First-principles data

vapor-phase ligand metathesis of WO2Cl2 with Al(C2H5)3 giving WO2(C2H5)Cl and Al(C2H5)2Cl
functional: ωB97X-D3(BJ)
first reactant's reacting W–Cl bond length: 2.25 Å
Mayer bond index for the W-Cl bond that reacts in the first reactant: 1.09
Hirshfeld charge of W in the first reactant: 0.78 e
internuclear distance of the reacting Al–C bond in the second reactant: 1.96 Å
BO_Mayer(Al–C) of the reacting bond in reactant 2: 1.03
Al Hirshfeld charge (reactant 2): 0.57 e

product-side complex on the gas-phase ligand-exchange pathway from WH(O)Cl3 + AlH3 to WH2(O)Cl2 + AlH2Cl, spin singlet
functional: ωB97X-V
length of the W–Cl bond that is cleaved in the reaction: 2.60 Å
W–Cl Mayer BO (bond cleaved in the reaction): 0.48
length of the Al–H bond that is cleaved in the reaction: 3.53 Å
Al–H Mayer BO (bond cleaved in the reaction): 0.00
W-H internuclear distance for the bond formed in going from reactants to products: 1.67 Å
Mayer bond order of the W–H bond formed in the reaction: 0.91

the transition state of the gas-phase silylation WOCl4 + Si2Cl6 → WO(SiCl3)Cl3 + SiCl4, singlet path
functional: ωB97X-D3(BJ)
W···Cl separation in the bond undergoing cleavage: 2.67 Å
MBO(W–Cl) for the breaking bond: 0.37
scissile Si–Si bond length: 2.80 Å
breaking Si···Si Mayer bond order: 0.44
W···Si separation in the nascent bond: 3.23 Å
Mayer bond order of the forming W-Si bond: 0.25